DFT results

Within optB88-vdW, a Si substitutional on Pt (4-fold site) in NiPt2Pd3Ge3 (space group Pm) (site fraction 1/8) is found to have a D(E) averaged from about 0.4 eV below to about 0.4 eV above EF of 0.287 states/eV per atom.
Within r2SCAN, CoNbC2 (space group P4/mmm) is found to have a D(E) averaged from about 0.4 eV below to about 0.4 eV above EF of 0.431 states/eV per atom, a polycrystalline shear modulus in the Voigt-Reuss-Hill approximation of 150.8 GPa, an E_Hill of 385.6 GPa, a mixing enthalpy with respect to Fm-3m NbC and Fm-3m CoC of 147.7 meV atom⁻¹, a Poisson's ratio (Hill) of 0.278 and a polycrystalline longitudinal sound velocity of 8.187 km s⁻¹.
As measured, WN (phase not stated) has a Young's modulus of 390 GPa (single crystal). δ-tungsten mononitride (space group P-6m2) was studied in PBEsol, where its D(E) averaged from about 0.4 eV below to about 0.4 eV above EF equals 0.503 states/eV per atom, its polycrystalline shear modulus in the Voigt-Reuss-Hill approximation equals 174.2 GPa, its E_Hill equals 457.2 GPa, its stiffness matrix element C11 equals 681.0 GPa, its stiffness matrix element C12 equals 207.3 GPa and its stiffness matrix element C13 equals 289.4 GPa.
Within HSE06, a neutral missing Sr atom (12-fold site) in Pd4Sr3Sb4 (space group Immm) (33 atoms/cell) is found to have a D(E) averaged from about 0.4 eV below to about 0.4 eV above EF of 0.418 states/eV per atom.